Calculated properties

crystal & space group & system & measured & theory & remark & result \\
\hline
Pt$_7$Li$_3$ & #12 & - & - & DFT (LDA) & - & density of states N(E) averaged over approximately E$_F$ ± 0.2 eV 0.627 states/eV per atom \\
MoFe$_4$Au & #216 & -2% biaxial strain in the (001) plane & - & DFT-r2SCAN & doubtful & density of states N(E) averaged over approximately E$_F$ ± 0.2 eV 0.703 states/eV per atom; DOS spin polarization near E$_F$ -17.85 %; largest local magnetic moment (spin contribution) 2.470 Bohr magnetons; strain energy E$_s$ 9.378 meV/atom; mean in-plane stress σ$_∥$ (positive = tensile) -5.839 GPa \\
ordered WSe$_{1.25}$Te$_{0.75}$ & #8 & +1.2% uniaxial strain along [010] & - & DFT (LDA) & doubtful & electron band mass 0.55 m₀ \\
NiMoO4 & Cmcm & spins up-down-up-down & NiMoO4 (C2/m): optical gap = 2.81 eV (powder, UV-Vis diffuse reflectance) & rVV10+U & - & calculated E$_{gap}$ 3.6 eV \\